Calculated properties

Zr₅Ge₃B [P6₃/mcm]
functional: DFT (r2SCAN)
avg. Im ε_inter for λ from 800 to 2500 nm: 22

C₁₁H₁₁NO₅Zn [P-1]
functional: r2SCAN+rVV10 shifted to the HSE06 gap
n_∞: 1.68
ε_inf: 2.83
optical constant n at 589 nm: 1.72
long-wavelength birefringence: 0.144
optical birefringence at 589 nm: 0.152
Abbe coefficient: 28